Compound  Space group  Theory  Bulk modulus [GPa]
PbSn₂Si₅  No. 8  GGA-PBE  57
LiCo2Sn  Fm-3m  BLYP  110